First-principles data

NaErTi2O6 (Pmn21), (010) surface by r²SCAN (remark: 4f levels left out) → ionization energy 6.94 eV
CaZnF4 (I41/a), (112) surface by r2SCAN+rVV10 → ionization energy 8.44 eV
(0001)-oriented Mg₂TeI₂ surface (R-3m) by r2SCAN+rVV10 → ionization energy 5.77 eV
TmOI (P4/nmm), (001) surface by r2SCAN+D4 (remark: 4f levels left out) → ionization energy 6.44 eV